DFT results

TaPtNiCu in I-4m2, tetragonal / r²SCAN / mean atomic volume 14 A^3/atom
BeCd2ZnS4 in R3m, rhombohedral / PET-OMat-S (machine-learned potential) / mean atomic volume 22 A^3/atom
UPtIn in P-62m, hexagonal / MACE-MPA-0 (machine-learned potential) / mean atomic volume 22 A^3/atom
ZrAuZn2 in Fm-3m, cubic / r2SCAN+SOC / mean atomic volume 16 A^3/atom